Calculated properties

Crystal & Space group & Case & Functional & Remark & Calculated bandgap energy [eV] \\
\hline
CrF$_{6}$Hf & I4/mmm & under 9 GPa & HSE06 & doubtful & 2.89 \\
Hg$_{4}$PbS$_{3}$Te$_{2}$ & I4/mmm & - & HSE06 & - & 0.00 \\
CoPt2Cu3 & Pmmm & +1% biaxial strain in the (001) plane & HSE06 & - & 0.00 \\
AuCr$_{2}$Ni & P4/mmm & ε_[110] = +1.2%, uniaxial & HSE06 & - & 0.00 \\
ordered SnS$_{1.25}$Se$_{0.5}$Te$_{0.25}$ & P3m1 & ε_[11$\bar{2}$0] = -0.75%, uniaxial & HSE06+D3(BJ) & - & 0.00 \\
C6H11I3N2O & P21/c & - & SOGGA & - & 2.11 \\
Ni$_{2}$PtSi & Pmma & - & LAK & - & 0.00 \\
Fe$_{4}$MnPdPt$_{2}$ & Pmmm & - & OFR2 & - & 0.00 \\